Computed values

PW91 gives PtNiGeSi [Pmn21] (remark: doubtful: it includes the strain energy of another functional's geometry) a ΔH_f of -0.44 eV atom⁻¹.
LDA gives a (1 1 0) slab of CuIn4 intermetallic [Ccce] (5.4 Å film) a work function of 4.34 eV.
PBEsol predicts that wurtzite CdSe [P63mc] has an a-axis length of 4.308 Å and a unit-cell parameter c of 7.030 Å. As measured, it has a = 4.3, c = 7.02 Å (hexagonal, single crystal).
PBEsol predicts that a (0 1 0) slab of Bi2Sb2S3Te3 [Cm] (4.1 Å film) has a calculated E_gap of 1.44 eV.
PBEsol gives γ-LiV2O5 a largest atomic spin magnetic moment of 0.802 μ_B.
PBEsol predicts that SiGe5N8 [I-4] has an ε_s of 11.6.
LDA gives Si3Ge [P-4m2] a volume of 20.3 Å³ per atom.
MACE-MPA-0 (machine-learned potential) gives a (0 1 0) slab of sinoite (Si2N2O) (8.2 Å film) an E_surf of 1.96 J/m^2.
LDA predicts that a sheet of Ge2PBr [Pmn21] (2 layers) (remark: doubtful) has an electron effective mass m* of 0.37 m0.
PBEsol gives brookite TiO2 an a-axis length of 5.115 Å, a b-axis lattice constant of 9.159 Å, a unit-cell parameter c of 5.433 Å, a density ρ of 4.169 g/cm³, an average nearest-neighbor distance ⟨d_NN⟩ of 1.874 Å and a shortest interatomic distance of 1.855 Å. As measured, it has a = 9.19 Å (oP24, on the paper's own axes) and a density of 4.11 g/cm³ (brookite, typical value for natural mineral).
r²SCAN predicts that a (1 0 1) slab of tetragonal TlSe (5.4 Å film) has an average nearest-neighbor distance ⟨d_NN⟩ of 2.798 Å, a film thickness t from the outermost nuclear positions of 2.795 Å and a shortest interatomic distance of 2.674 Å.
PET-OMat-S (machine-learned potential) predicts that In on the Ta site in WTaS2Se2 [P-6m2] (1 in 4) (remark: doubtful: it includes the strain energy of another functional's geometry) has a substitutional energy of 3.77 eV.
PBEsol gives the (10-10) surface of InAlO3 [P63/mmc] (8.5 Å film) an ionization energy of 5.77 eV.
PBE predicts that a (0 1 0) slab of wolframite-type ScTaO4 [P2/c] (11.4 Å film) has a calculated E_g^dir of 4.078 eV.
PBEsol predicts that the cobalt palladium silicide Co3PdSi4 [R3] has a density of states within about 0.4 eV of the Fermi energy of 0.365 states/eV per atom.
PBEsol gives Pb2MgMoO6 [I4/m] a relative permittivity ε_r (electronic contribution, averaged over directions) of 7.372 and a long-wavelength refractive index n_∞ averaged over polarisation directions of 2.715.
PBE gives the tungsten molybdenum carbide WMoC [I-4m2] a density of states within about 0.2 eV of the Fermi energy of 0.424 states/eV per atom, a modulus of rigidity (Hill average) of 178.7 GPa, a Hill-averaged Young's modulus of 446.2 GPa, a C11 of 657.5 GPa, a C12 of 108.4 GPa and a C13 of 164.5 GPa.
Stillinger-Weber (force field) predicts that HgZnTeSe [P3m1] has a modulus of rigidity (Hill average) of 19.09 GPa, a Hill-averaged Young's modulus of 51.36 GPa, a C11 of 75.92 GPa, a C12 of 42.68 GPa, a C13 of 42.45 GPa and a C33 of 94.35 GPa.
PBEsol gives a (1 1 0) slab of Si-II (11.8 Å film) an E_surf of 1.34 J/m^2. As measured, Si (Fd-3m) has a surface energy of 1.81 J/m² (single crystal, (110) face, double cantilever beam).
GFN1-xTB (tight binding) predicts that Hf2TaSi9C12 [P31m] has a volume of 12.4 Å³ per atom.
LDA gives the sodium lithium tantalum oxide NaLiTa2O6 [R3] (remark: doubtful) a directionally averaged hole effective mass (harmonic mean) of 2.101 m0.
PET-OMat-S+D3(BJ) (machine-learned potential) predicts that In2SeS [P3m1] has a volume of 27.7 Å³ per atom.
PET-OMat-S (machine-learned potential) predicts that a (0 0 1) slab of orthorhombic LaLuO3 (5.8 Å film) has an E_surf of 1.12 J/m^2.
PET-OMat-S+D3(BJ) (machine-learned potential) gives CsGaTeS [Cc] a compression modulus of 13 GPa.